We ran PBE on a (001) slab of α-cristobalite silicon(IV) oxide (P43212) (7.0 Å slab) and found that its VBM depth below vacuum is 8.04 eV. In experiments on SiO2 (amorphous), the ionisation energy is 9.4 eV.